Crystal	Symmetry	System	Theory	Remark	Total net spin on hafnium atoms [electrons]	Total net spin on oxygen atoms [electrons]	Total net spin on yttrium atoms [electrons]
monoclinic HfO2	P21/c	Y on Hf's site next to Y on Hf's site, charge -1, spin 1/2, about C1 symmetry	PBEsol on HSE06 geometries	a lower, rearranged state exists	-0.03	1.04	-0.01